Task: estimate the PBEsol ΔSCF on HSE06 geometries result for a Si atom (bonded to 3 C at 1.90 to 1.91 Å and 1 Si at 2.59 Å; 2.8 Å from the defect's centre; 0.5 Å into the 4H-SiC from the interface at the Si face (0001) of 4H-SiC) at an O vacancy with added 2 H (charge +2; 1.2 Å into the amorphous SiO2 from the interface at the Si face (0001) of 4H-SiC) in a stack of SiO$_2$ on the basal planes of 4H-SiC (remark: atoms' shifts narrowly missed their lab check; one small model of the interface; the passivant doesn't stay bonded at the defect; the frozen core made Si's shifts 12% too large in test molecules).
Answer: Si 2p CLS vs. the same atom with the defect absent 0.56 eV, initial-state part of the defect-induced Si 2p BE shift (same atom, with vs. without the defect) 0.97 eV and screening part of the defect-induced Si 2p core-level shift (same atom, with vs. without the defect) -0.41 eV

Q: What does HSE06 ΔSCF on r²SCAN geometries give for a vacancy of O next to interstitial H in HfSiO4 (I41/amd) (charge -3, atom: Si with 1 H at 1.75 Å, 3 O at 1.76 to 1.79 Å and 1 Hf at 2.52 Å, 1.2 Å from the defect) (remark: such values missed their lab check; the frozen core may make Si's shifts 10 to 20% too large)?
A: The Si 2p BE shift vs. pristine crystal is -3.21 eV.

Task: estimate the r²SCAN ΔSCF on HSE06 geometries result for a Si atom (bonded to 1 F at 1.57 Å and 3 O at 1.62 to 1.64 Å; bonded to the added F; 3.8 Å into the amorphous SiO2 from the interface) at a Si dangling bond (backed by three O) with added F (charge 0; 4.0 Å into the amorphous SiO2 from the interface) in a stack of SiO$_2$-covered Si(001) (model #4) (remark: atoms' shifts narrowly missed their lab check; one small model of the interface; the frozen core made Si's shifts 12% too large in test molecules).
Answer: Si 2p CLS vs. the same atom with the defect absent 0.92 eV

Task: estimate the r²SCAN ΔSCF on HSE06 geometries result for a Si atom (bonded to 3 O at 1.62 to 1.63 Å and 1 Si at 2.37 Å; 1.2 Å from the defect's centre; 5.2 Å into the amorphous SiO2 from the interface) at an O vacancy (charge 0; 5.7 Å into the amorphous SiO2 from the interface) in a stack of a-SiO$_2$/a-InGaZnO$_4$ stack (model 2) (remark: atoms' shifts narrowly missed their lab check; one small model of the interface; the frozen core made Si's shifts 12% too large in test molecules).
Answer: Si 2p CLS vs. the same atom with the defect absent -0.71 eV

Q: What does HSE06 ΔSCF give for a Si atom (bonded to 3 O at 1.63 to 1.67 Å and 1 Si at 2.48 Å; 1.3 Å from the defect's centre; 5.3 Å into the amorphous SiO2 from the other interface) at an O vacancy (charge 0; 5.1 Å into the amorphous SiO2 from the interface) in a stack of SiO$_2$/Si$_3$N$_4$ interface (remark: atoms' shifts narrowly missed their lab check; one small model of the interface; the frozen core made Si's shifts 12% too large in test molecules; includes this model's interface dipole)?
A: The Si 2p chemical shift from the average binding energy in the bulk-like region of the amorphous Si$_3$N$_4$ in the absence of the defect is 1.11 eV.

Q: What does r²SCAN ΔSCF on HSE06 geometries give for a Si atom (bonded to 1 H at 1.49 Å, 1 O at 1.63 Å and 2 Si at 2.32 to 2.36 Å; bonded to the added H; 1.1 Å into the Si from the interface) at a regular Si-Si bond with added 2 H (charge 0; 1.0 Å into the Si from the interface) in a stack of Si$_4$O$_5$N$_2$-covered Si(001) (remark: atoms' shifts narrowly missed their lab check; one small model of the interface; a bond of the stack has broken; the frozen core made Si's shifts 12% too large in test molecules)?
A: The Si 2p core-level shift relative to the mean binding energy inside defect-free Si is 1.05 eV.

Task: estimate the PBEsol ΔSCF on HSE06 geometries result for a Si atom (bonded to 4 O at 1.58 to 1.64 Å; 3.9 Å from the defect's centre; 0.5 Å into the amorphous SiO2 from the interface) at interstitial H (charge +1; 1.0 Å into the amorphous SiO2 from the interface) in a stack of orthorhombic Hf0.5Zr0.5O2(100) on amorphous SiO2 (remark: atoms' shifts narrowly missed their lab check; one small model of the interface; the alloy is an ordered stand-in; the frozen core made Si's shifts 12% too large in test molecules).
Answer: Si 2p CLS vs. the same atom with the defect absent 0.09 eV, initial-state part of the defect-induced Si 2p BE shift (same atom, with vs. without the defect) 0.10 eV and screening part of the defect-induced Si 2p core-level shift (same atom, with vs. without the defect) -0.01 eV

Q: What does PBEsol ΔSCF on HSE06 geometries give for a Si atom (bonded to 2 O at 1.60 to 1.62 Å, 1 Cl at 2.03 Å and 1 Si at 2.32 Å; bonded to the added Cl; 1.3 Å into the amorphous SiO2 from the interface) at a Si dangling bond (backed by two O and one Si) with added Cl (charge 0; 1.8 Å into the amorphous SiO2 from the interface) in a stack of SiO$_2$ on strained Si$_{0.75}$Ge$_{0.25}$(110) lattice-matched in plane to Si (remark: atoms' shifts narrowly missed their lab check; one small model of the interface; the frozen core made Si's shifts 12% too large in test molecules)?
A: The Si 2p CLS vs. the same atom with the defect absent is 0.57 eV, the initial-state part of the defect-induced Si 2p BE shift (same atom, with vs. without the defect) is 0.61 eV and the screening part of the defect-induced Si 2p core-level shift (same atom, with vs. without the defect) is -0.04 eV.

Q: What does HSE06 ΔSCF give for a Si atom (bonded to 3 O at 1.60 to 1.80 Å and 1 Hf at 3.02 Å; 1.2 Å from the defect's centre; 0.3 Å into the amorphous HfO2 from the SiO2/HfO2 interface nearest the channel's upper face) at an O vacancy (charge 0; 0.1 Å into the amorphous SiO2 from the SiO2/HfO2 interface nearest the channel's upper face) in a stack of HfO2/SiO2 on Si(001) (remark: atoms' shifts narrowly missed their lab check; one small model of the interface; the frozen core made Si's shifts 12% too large in test molecules; includes this model's interface dipole)?
A: The Si 2p core-level shift relative to the mean binding energy inside defect-free Si is 2.16 eV.